DFT results

According to r²SCAN, a (113)-oriented Hf₃P surface [Cmcm] has a work function of 3.65 eV.
At the r²SCAN level, the (001) surface of CaErIr2 [P4/mmm] shows a work function of 2.21 eV.